1. TlS₂ in I4/mcm, no. 140: r²SCAN+rVV10 G 13 GPa, Young modulus 35 GPa
2. LiCa2Mg12Ni4AlO20 in P-1: r²SCAN+U+rVV10 G 122 GPa, Young modulus 295 GPa
3. Fe₂TaGa in Fm3̄m, no. 225: r2SCAN G 99 GPa, Young modulus 246 GPa
4. Pd6Ge2Te in P-62m: r²SCAN+rVV10 G 26 GPa, Young modulus 75 GPa
5. Al₈C₃N₄ in R3̄m, no. 166: r2SCAN G 115 GPa, Young modulus 285 GPa
6. NbSbO5 in Cc: r2SCAN G 80 GPa, Young modulus 201 GPa
7. Y₁₁CrW₁₂O₄₈ in P2/m, no. 10: r²SCAN+U G 84 GPa, Young modulus 220 GPa
8. BaPtTe₂ in Cmcm, no. 63: r²SCAN+rVV10 G 15 GPa, Young modulus 38 GPa
9. Ca2GaPN4 in I-4: r2SCAN G 65 GPa, Young modulus 168 GPa
10. Y4Ge3 in I-43d: r2SCAN G 46 GPa, Young modulus 114 GPa
11. Lu₂BiSc(BO₃)₄ in P1, no. 1: r2SCAN G 46 GPa, Young modulus 120 GPa
12. B₁₄O in R3m, no. 160: r2SCAN G 130 GPa, Young modulus 315 GPa
13. AgPHSF in P2₁/c, no. 14: r2SCAN G 11 GPa, Young modulus 28 GPa
14. MgGa₃SnP₅ in P1, no. 1: r2SCAN G 43 GPa, Young modulus 108 GPa
15. Si₃₅C₃₇ in P4̄m2, no. 115: r2SCAN G 205 GPa, Young modulus 475 GPa
16. Rb₄Ba₄TiNb₂WO₁₅(O₂) in P1, no. 1: r2SCAN G 24 GPa, Young modulus 62 GPa
17. LaMoSbO₆ in P1̄, no. 2: r2SCAN G 45 GPa, Young modulus 114 GPa
18. Cs₂HfO₃ in Pnma, no. 62: r²SCAN+rVV10 G 16 GPa, Young modulus 42 GPa
19. Ba2TiS4 in Pnma: r2SCAN G 11 GPa, Young modulus 29 GPa
20. Ba₄ZrSe₆ in R3̄c, no. 167: r2SCAN G 24 GPa, Young modulus 60 GPa
21. MgGaP₁₂ON₂₁ in P2₁/m, no. 11: r²SCAN+rVV10 G 118 GPa, Young modulus 284 GPa
22. ReGe₂ in C2/m, no. 12: r2SCAN G 104 GPa, Young modulus 259 GPa
23. RhCu₂Be₃ in P4/mmm, no. 123: r2SCAN G 93 GPa, Young modulus 237 GPa
24. calcium pyroniobate in P2₁, no. 4: r2SCAN G 68 GPa, Young modulus 172 GPa